DFT-PBE gives RbAgAu6S4 (Cm) a mean atomic volume of 28 Å3/atom.

DFT-PBE gives Ni2MnTi3Ge3 (Amm2, No. 38) a mean atomic volume of 14 Å3/atom.

DFT-PBE gives LiAgGeO3 (Pmm2) a mean atomic volume of 14 Å3/atom.

PET-OMat-S (machine-learned potential) gives Hf2WTiO8 (Cmm2) (-2.4% uniaxial strain along [001]) a mean atomic volume of 12 Å3/atom.